[r2SCAN+rVV10] Co-doped monoclinic Hf0.5Zr0.5O2 (P21/c) with Co on 9.38% of cation sites and charge-compensating vacancies on 4.69% of O sites, no applied stress, one SQS realization with cell contents Zr15Hf14Co3O61: calculated density = 7.574 g/cc, effective polar phonon frequency = 345 cm⁻¹
[r2SCAN+rVV10] Y-doped monoclinic ZrO2 (P21/c) with Y on 12.5% of cation sites and charge-compensating vacancies on 3.12% of O sites, Zr28Y4O62 SQS supercell, one configuration, matched to the polar phase's (001) plane at +2% biaxial strain, own lowest-energy orientation: calculated density = 5.645 g/cc, effective polar phonon frequency = 336 cm⁻¹
[r2SCAN+rVV10] wurtzite Ga0.75Sc0.25N alloyed with La at 2.08% of the cation sites, no applied stress, one SQS realization with cell contents Ga35Sc12LaN48: calculated density = 5.392 g/cc, ω_eff,⊥ of the polar phonons (⊥ c) = 529 cm⁻¹, effective frequency of polar phonons polarized along c = 466 cm⁻¹
[r2SCAN+rVV10] AlN (wurtzite), Li content 8.33% and V content 8.33% of cation sites, no applied stress, one SQS realization with cell contents Al40Li4V4N48 (remark: only r2SCAN+rVV10 found the lowest electronic state): calculated density = 3.264 g/cc
[r2SCAN+rVV10] wurtzite AlN alloyed with B at 2.08% of the cation sites, no applied stress, one SQS realization with cell contents Al47BN48: calculated density = 3.288 g/cc, ω_eff,⊥ of the polar phonons (⊥ c) = 676 cm⁻¹, effective frequency of polar phonons polarized along c = 624 cm⁻¹
[DFT-PBEsol] amorphous Ta48Si12N40 (a-Ta48Si12N40), melt-and-quench method (remark: a learned potential made the glass): mass per unit volume = 12.1 g/cc
[r2SCAN+rVV10] AlN (wurtzite), Zn content 8.33% and Zr content 8.33% of cation sites, (0001) film, in-plane biaxial strain -3%, a single quasi-random Al40Zn4Zr4N48 configuration: calculated density = 3.942 g/cc, ω_eff,⊥ of the polar phonons (⊥ c) = 661 cm⁻¹, effective frequency of polar phonons polarized along c = 572 cm⁻¹
[r2SCAN+rVV10] Ga-doped monoclinic ZrO2 (P21/c) with Ga on 12.5% of cation sites and charge-compensating vacancies on 3.12% of O sites, Zr28Ga4O62 SQS supercell, one configuration, matched to the polar phase's (001) plane at -2% biaxial strain, own lowest-energy orientation: calculated density = 5.925 g/cc, effective polar phonon frequency = 352 cm⁻¹
[r2SCAN+rVV10] tetragonal HfO2 in P42/nmc with Ce on 6.25% of cation sites, dopants filling adjacent cation planes in sequence, normal to c of the polar phase, σ = 0, Hf30Ce2O64 supercell: calculated density = 10.346 g/cc, effective polar phonon frequency = 150 cm⁻¹
[r2SCAN+rVV10] monoclinic (P21/c) ZrO2 with Ge on 3.12% of the cation sites and uncompensated vacancies on 3.12% of the O sites, stress-free, one quasi-random Zr31GeO62 cell: calculated density = 5.757 g/cc, effective polar phonon frequency = 351 cm⁻¹
[r2SCAN+rVV10] w-Al0.67Sc0.33N with 8.33% P on the anion sublattice, no applied stress, one SQS realization with cell contents Al32Sc16P4N44: calculated density = 3.312 g/cc, ω_eff,⊥ of the polar phonons (⊥ c) = 571 cm⁻¹, effective frequency of polar phonons polarized along c = 471 cm⁻¹
[DFT-PBEsol] Cu in Fm-3m, randomly placed interstitial C atoms, 5.8 per 100 lattice sites: theoretical density = 8.99 g/cc, volume change relative to the perfect crystal with the same number of lattice sites (uncertainty at least 0.5 percentage points) = 4.8 %
[r2SCAN+rVV10] Al0.67Sc0.33N (wurtzite), Ca content 2.08% and Ti content 2.08% of cation sites, no applied stress, one SQS realization with cell contents Al30Sc16TiCaN48: calculated density = 3.398 g/cc, ω_eff,⊥ of the polar phonons (⊥ c) = 604 cm⁻¹, effective frequency of polar phonons polarized along c = 483 cm⁻¹
[r2SCAN+rVV10] Cr-doped tetragonal (P42/nmc) HfO2 with Cr on 6.25% of cation sites and compensating vacancies on 1.56% of O sites, no applied stress, one SQS realization with cell contents Hf30Cr2O63 (remark: the tetragonal cell is distorted, and is tetragonal only on average): calculated density = 10.084 g/cc, effective polar phonon frequency = 164 cm⁻¹
[r2SCAN+rVV10] polar orthorhombic Hf0.5Zr0.5O2 (space group 29) with cation-site La at 6.25% and compensating O vacancies on 1.56% of the O sublattice, (001) film, in-plane biaxial strain 0%, a single quasi-random Hf15Zr15La2O63 configuration: calculated density = 8.096 g/cc, effective polar phonon frequency = 296 cm⁻¹
[r2SCAN+rVV10] La/Nb co-substituted ZrO2 (monoclinic, P21/c) with cation fractions of 6.25% and 6.25%, respectively, Zr28La2Nb2O64 SQS supercell, one configuration, matched to the polar phase's (001) plane at 0% biaxial strain, own lowest-energy orientation: calculated density = 5.942 g/cc, effective polar phonon frequency = 331 cm⁻¹
[r2SCAN+rVV10] Sn-substituted ZrO2 (monoclinic, P21/c) with a Sn cation fraction of 3.12%, no applied stress, one SQS realization with cell contents Zr31SnO64: calculated density = 5.883 g/cc, effective polar phonon frequency = 349 cm⁻¹
[rev-vdW-DF2] solid Sc(C8H16B)(C5HMe4)2 (C8H16B has SMILES [BH2-]1C2CCCC1CCC2, C5HMe4 has SMILES Cc1c(C)c(C)[cH-]c1C), molecular crystal, P-1, Z = 4 (primitive cell), ordered model of the disordered structure: crystal density = 1.164 g/cc
[r2SCAN+rVV10] monoclinic (P21/c) HfO2 with uncompensated vacancies on 4.69% of the O sites, stress-free, Hf32O61 cell: calculated density = 10.202 g/cc, effective polar phonon frequency = 353 cm⁻¹
[r2SCAN+rVV10] monoclinic (P21/c) ZrO2 with Ba on 3.12% of the cation sites and Ta on 6.25% of the cation sites, stress-free, one quasi-random Zr29Ta2BaO64 cell: calculated density = 6.145 g/cc, effective polar phonon frequency = 335 cm⁻¹
[r2SCAN+rVV10] monoclinic (P21/c) HfO2, clamped to the polar phase's (001) plane at +2% biaxial strain, in its own lowest orientation: calculated density = 10.152 g/cc, effective polar phonon frequency = 346 cm⁻¹
[r2SCAN+rVV10] polar orthorhombic HfO2 (space group 29) with cation-site Al at 18.8% and compensating O vacancies on 4.69% of the O sublattice, no applied stress, one SQS realization with cell contents Hf26Al6O61 (remark: the polar phase is strongly distorted): calculated density = 9.278 g/cc, effective polar phonon frequency = 265 cm⁻¹
[r2SCAN+rVV10] P42/nmc tetragonal HfO2 containing 6.25% titanium on the metal sites, Hf30Ti2O64 SQS supercell, one configuration, matched to the polar phase's (111) plane at -3% biaxial strain, own lowest-energy orientation (remark: the tetragonal cell is distorted, and is tetragonal only on average): calculated density = 9.986 g/cc, effective polar phonon frequency = 211 cm⁻¹
[r2SCAN+rVV10] a-HfSiO4 (remark: a learned potential made the glass): ρ_m = 5.52 g/cc